amorphous InGaZnO4 (cooled at 270 K/ps), O atom (bonded to 2 In and 2 Ga; 3.30 Å from the defect) at an O vacancy holding two H (charge +2; as one H on metal and a hydroxyl; the missing O was bonded to 1 In, 1 Ga and 2 Zn; nearest metals Ga at 1.8 Å, Zn at 2.1 Å, In at 2.3 Å, Zn at 2.5 Å and Zn at 3.3 Å); r2SCAN meta-GGA (remark: not checked against measurements; a learned potential made the glass; without the cell's charged background, about 0.2 eV higher per unit of positive charge; with the core hole its sign may differ); O 1s binding energy shift without final-state effects, relative to the O average in the defect-free film 0.27 eV; initial-state O 1s core-level binding energy shift relative to the same atom in the defect-free structure -0.28 eV
amorphous mixed oxide of indium, gallium and zinc in the atomic proportions 1:1:4, O atom (bonded to 1 In and 2 Zn; 3.59 Å from the defect) at interstitial H (charge +1; as a hydroxyl; nearest metals Ga at 2.4 Å, Zn at 2.6 Å, In at 2.6 Å, Ga at 3.1 Å and Ga at 3.5 Å); r2SCAN meta-GGA (remark: not checked against measurements; a learned potential made the glass; without the cell's charged background, about 0.2 eV higher per unit of positive charge; with the core hole its sign may differ); O 1s binding energy shift without final-state effects, relative to the O average in the defect-free film -0.54 eV; initial-state O 1s core-level binding energy shift relative to the same atom in the defect-free structure 0.01 eV
amorphous mixed oxide of indium, gallium and zinc in the atomic proportions 2:1:1, O atom (bonded to 1 In and 3 Zn; 2.99 Å from the defect) at an O vacancy holding one H (charge -1; as H on metal; the missing O was bonded to 1 In, 1 Ga and 1 Zn; nearest metals Zn at 1.9 Å, In at 2.2 Å, Ga at 2.4 Å, Ga at 3.0 Å and Ga at 3.4 Å); r2SCAN meta-GGA (remark: not checked against measurements; a learned potential made the glass; metals trap two of the electrons, and in HSE06 such forms are almost never as stable as charge +1; includes a lasting rearrangement of the glass; without the cell's charged background, about 0.2 eV higher per unit of positive charge; with the core hole its sign may differ); O 1s binding energy shift without final-state effects, relative to the O average in the defect-free film -0.24 eV; initial-state O 1s core-level binding energy shift relative to the same atom in the defect-free structure -0.27 eV
amorphous mixed oxide of indium, gallium and zinc in the atomic proportions 1:3:2, O atom (bonded to 1 In, 2 Ga and 1 Zn; 3.82 Å from the defect) at interstitial H (charge +1; as a hydroxyl; nearest metals Ga at 2.4 Å, Zn at 2.6 Å, In at 2.6 Å, Ga at 2.7 Å and Zn at 2.9 Å); r2SCAN meta-GGA (remark: not checked against measurements; a learned potential made the glass; without the cell's charged background, about 0.2 eV higher per unit of positive charge; with the core hole its sign may differ); O 1s binding energy shift without final-state effects, relative to the O average in the defect-free film 0.33 eV; initial-state O 1s core-level binding energy shift relative to the same atom in the defect-free structure 0.07 eV